DFT results

According to DFT-PBE, CrW₃C₂N₂ in Fmm2 (-2.4% isotropic strain within the (001) plane) has a volume of 9.5 Å^3/atom.